β-SiC, Ru dopant on a Si site (Ru_Si), neutral charge state by HSE06 (partly with r2SCAN force constants) + T-matrix and Boltzmann transport (remark: the same calculation in r2SCAN missed its lab check; may not be converged in the phonon mesh; from a small supercell, whose images affect the defect strongly) => defect concentration at which κ_latt(300 K) is 10% below its defect-free value 1.9e+18 cm⁻³, defect concentration at which κ_latt(300 K) is 50% below its defect-free value 6e+19 cm⁻³
monoclinic Ga2O3, N dopant on an O site (N_O), O site with CN = 3 (two neighbors are tetrahedral Ga), charge state -1, carrier scattering omitted, direction-averaged by PBEsol (partly with r2SCAN force constants) + T-matrix and Boltzmann transport (remark: the same calculation in r2SCAN missed its lab check on dopants that give free carriers; the defect's scattering is probably a little low) => defect concentration at which κ_latt(300 K) is 10% below its defect-free value 3.6e+20 cm⁻³
wurtzite AlN (P63mc), Ta on Al's site, neutral, 2 unpaired electrons, averaged over directions by r2SCAN + T-matrix and Boltzmann transport (remark: this method missed its lab check; leaves out scattering by the defect's spin or reorientation) => defect concentration at which κ_latt(300 K) is 10% below its defect-free value 1.3e+18 cm⁻³, defect concentration at which κ_latt(300 K) is 50% below its defect-free value 3.1e+19 cm⁻³
InP, Bi dopant on an In site (Bi_In), neutral charge state by HSE06 (partly with r2SCAN force constants) + T-matrix and Boltzmann transport (remark: the same calculation in r2SCAN missed its lab check; from a small supercell, whose images affect the defect strongly) => defect concentration at which κ_latt(300 K) is 10% below its defect-free value 5.4e+17 cm⁻³, defect concentration at which κ_latt(300 K) is 50% below its defect-free value 1.7e+19 cm⁻³
MgO, Ge dopant on a Mg site (Ge_Mg), neutral charge state by r2SCAN + T-matrix and Boltzmann transport (remark: this method missed its lab check) => defect concentration at which κ_latt(300 K) is 10% below its defect-free value 2.9e+19 cm⁻³, defect concentration at which κ_latt(300 K) is 50% below its defect-free value 4.7e+20 cm⁻³
GaAs, Sb dopant on a Ga site (Sb_Ga), q = +2, without phonon-carrier scattering by PBEsol (partly with r2SCAN force constants) + T-matrix and Boltzmann transport (remark: the same calculation in r2SCAN missed its lab check on dopants that give free carriers; the defect's scattering is probably a little low; the change in the bonds probably reaches beyond the atoms calculated; from a small supercell, whose images affect the defect strongly) => defect concentration at which κ_latt(300 K) is 10% below its defect-free value 3.5e+19 cm⁻³, defect concentration at which κ_latt(300 K) is 50% below its defect-free value 5.6e+20 cm⁻³
zinc-blende BAs, H in an interstitial position (H_i), q = -1, without phonon-carrier scattering by PBEsol (partly with r2SCAN force constants) + T-matrix and Boltzmann transport (remark: the same calculation in r2SCAN missed its lab check on dopants that give free carriers; from a small supercell, whose images affect the defect strongly) => defect concentration at which κ_latt(300 K) is 10% below its defect-free value 1e+18 cm⁻³, defect concentration at which κ_latt(300 K) is 50% below its defect-free value 1.1e+19 cm⁻³
C (Fd-3m), F on C's site, charge -1, 2 unpaired electrons, no free-carrier scattering by r2SCAN + T-matrix and Boltzmann transport (remark: this method missed its lab check on dopants that give free carriers; leaves out scattering by the defect's spin or reorientation) => defect concentration at which κ_latt(300 K) is 10% below its defect-free value 1.7e+18 cm⁻³, defect concentration at which κ_latt(300 K) is 50% below its defect-free value 2.2e+19 cm⁻³